Formula	Method	Remark	Result
amorphous silicon aluminum titanium oxynitride (Si0.8Al0.15Ti0.05O1.15N0.517)	DFT-r2SCAN	a learned potential made the glass	ΔE_form -2.289 eV/atom
amorphous Hf72Al23Nb5 oxide	r2SCAN+rVV10	a learned potential made the glass	density 8.059 g/cc; Young's modulus (Y) 141 GPa; mean cation coordination number 6.00; mean nearest-neighbour bond distance 2.045 Å; per-atom formation energy -3.56 eV/atom
amorphous La0.32Zr0.29Al0.27Hf0.12O1.71	r2SCAN with HSE06's shift	a learned potential made the glass	calculated Tauc optical gap 5.51 eV; refractive index (633 nm) 2.000
amorphous aluminum hafnium oxynitride (Al0.73Hf0.27O0.702N0.622)	r2SCAN+rVV10	a learned potential made the glass	density 5.440 g/cc; Young's modulus (Y) 171 GPa; mean cation coordination number 4.65; mean nearest-neighbour bond distance 1.947 Å; per-atom formation energy -2.39 eV/atom
amorphous Hf79Y21 oxynitride with 8% N	DFT-r2SCAN	a learned potential made the glass	static relative permittivity ε_r 20.2
amorphous Ge0.44Te0.38In0.18	r2SCAN+rVV10	a learned potential made the glass	density 5.719 g/cc; Young's modulus (Y) 40.4 GPa; mean number of nearest neighbours 3.44; mean nearest-neighbour bond distance 2.718 Å; per-atom formation energy -0.0308 eV/atom
amorphous Si57Al24Zr19 oxide	r2SCAN+rVV10	a learned potential made the glass	density 2.992 g/cc; Young's modulus (Y) 89.2 GPa; mean cation coordination number 4.41; mean nearest-neighbour bond distance 1.778 Å; per-atom formation energy -3.11 eV/atom
amorphous Ge0.54Ti0.46Ox	r2SCAN with HSE06's shift	a learned potential made the glass	calculated Tauc optical gap 4.30 eV; refractive index (633 nm) 1.941